Simulation summary

clean TiN(100) slab versus an a-Si$_3$N$_4$ slab with mixed termination (4.3 NH$_2$ + 4.3 NH per nm²), initial uptake of bis(cyclopentadienyl)ruthenium after the inhibitor ethanol (100 Pa; a full layer wherever it stays), precursor at 10 Pa
functional: transition-state theory on optB88-vdW//r2SCAN+rVV10 (no better than guessing on published processes)
remark: r2SCAN+rVV10 missed its lab check on sticking probabilities; first steps on ideal surfaces, not a film's selectivity; one patch of a glass that a learned potential made; the slab has a lower form; this approach missed its lab check on selectivity; uptake on Si3N4 is rough; uptake on TiN(100) may be too low
log10 of the uptake rate on TiN(100) over that on Si3N4 (150 °C): -14.4
log10 of the uptake rate on TiN(100) over that on Si3N4 (250 °C): -11.5
log10 of the uptake rate on TiN(100) over that on Si3N4 (350 °C): -9.5